[PBEsol] tetragonal S₂Si, -4.5% [100] uniaxial strain: E(ε) − E(0) = 4.316 meV/atom, tension-positive uniaxial stress = -1.388 GPa
[PET-OMAD-S (machine-learned potential)] stannite Cu2CdSnSe4 (I-42m), -1.6% biaxial strain in the (001) plane: E(ε) − E(0) = 2.141 meV/atom, mean in-plane stress σ_∥ (positive = tensile) = -0.908 GPa
[SevenNet-l3i5 (machine-learned potential)] ordered Hg₀.₅Zn₀.₅S (P3m1, trigonal), -3% [112̄0] uniaxial strain: E(ε) − E(0) = 3.333 meV/atom, tension-positive uniaxial stress = -1.531 GPa
[GFN1-xTB (tight binding)] ordered Sn₀.₆₂₅Ge₀.₃₇₅ (P4̄3m, cubic), biaxially strained by +1.2% in the (001) plane: E(ε) − E(0) = 1.780 meV/atom, mean in-plane stress σ_∥ (positive = tensile) = 0.771 GPa
[PET-OMAD-S (machine-learned potential)] berthierite (FeSb2S4) (Pnma), +2.4% biaxial strain in the (001) plane, other dimensions held: E(ε) − E(0) = 9.665 meV/atom, mean in-plane stress σ_∥ (positive = tensile) = 3.130 GPa
[PBE+D3(BJ)] Sb2Te3 (Pnma), +2.4% uniaxial strain along [001], other dimensions held: E(ε) − E(0) = 2.997 meV/atom, tension-positive uniaxial stress = 1.248 GPa
[PET-OMat-S (machine-learned potential)] HfSe₄V, atomically thin sheet, uniaxial Δa/a_0 = -1%, with a the shortest lattice vector: E(ε) − E(0) = 0.666 meV/atom, uniaxial stress (tension positive) = -0.571 N/m
[MACE-MPA-0 (machine-learned potential)] ordered Cd₀.₂₅Zn₀.₇₅O (Cm, monoclinic), biaxially strained by -1% in the (100) plane: E(ε) − E(0) = 1.418 meV/atom, mean in-plane stress σ_∥ (positive = tensile) = -1.703 GPa